r2SCAN gives (110) cleavage through a layer of substitutional Sn on Cu sites in Cu (Fm-3m) (Sn coverage 2.77 atoms nm⁻² or 1 per 4 primitive 1×1 cells, no net cell charge, cleavage through a 1.26 Å interlayer gap) a decohesion energy without relaxation at a separation of 0.25 Å beyond the equilibrium interplanar spacing of 0.202 J/m^2, a decohesion energy without relaxation at a separation of 0.45 Å beyond the equilibrium interplanar spacing of 0.525 J/m^2, a decohesion energy without relaxation at a separation of 0.65 Å beyond the equilibrium interplanar spacing of 0.892 J/m^2, a decohesion energy without relaxation at a separation of 0.9 Å beyond the equilibrium interplanar spacing of 1.336 J/m^2, a decohesion energy without relaxation at a separation of 1.4 Å beyond the equilibrium interplanar spacing of 2.082 J/m^2 and a decohesion energy without relaxation at a separation of 2.2 Å beyond the equilibrium interplanar spacing of 2.762 J/m^2.
r2SCAN gives (111) cleavage through a layer of substitutional Y on Al sites in Al (Fm-3m) (Y coverage 3.63 atoms nm⁻² or 1 per 4 primitive 1×1 cells, no net cell charge, cleavage through a 2.30 Å interlayer gap) a decohesion energy without relaxation at a separation of 0.25 Å beyond the equilibrium interplanar spacing of 0.132 J/m^2, a decohesion energy without relaxation at a separation of 0.45 Å beyond the equilibrium interplanar spacing of 0.358 J/m^2, a decohesion energy without relaxation at a separation of 0.51 Å beyond the equilibrium interplanar spacing of 0.431 J/m^2, a decohesion energy without relaxation at a separation of 0.65 Å beyond the equilibrium interplanar spacing of 0.602 J/m^2, a decohesion energy without relaxation at a separation of 0.9 Å beyond the equilibrium interplanar spacing of 0.879 J/m^2 and a decohesion energy without relaxation at a separation of 1.4 Å beyond the equilibrium interplanar spacing of 1.290 J/m^2.
r2SCAN predicts that brittle cleavage on a (111) plane containing an interstitial lithium layer in Si (Fd-3m) (Li coverage 1.95 atoms nm⁻² or 1 per 4 primitive 1×1 cells, no net cell charge, cleavage through a 2.36 Å interlayer gap) has a decohesion energy without relaxation at a separation of 0.25 Å beyond the equilibrium interplanar spacing of 0.221 J/m^2, a decohesion energy without relaxation at a separation of 0.45 Å beyond the equilibrium interplanar spacing of 0.556 J/m^2, a decohesion energy without relaxation at a separation of 0.52 Å beyond the equilibrium interplanar spacing of 0.681 J/m^2, a decohesion energy without relaxation at a separation of 0.65 Å beyond the equilibrium interplanar spacing of 0.914 J/m^2, a decohesion energy without relaxation at a separation of 0.9 Å beyond the equilibrium interplanar spacing of 1.339 J/m^2 and a decohesion energy without relaxation at a separation of 1.4 Å beyond the equilibrium interplanar spacing of 2.037 J/m^2.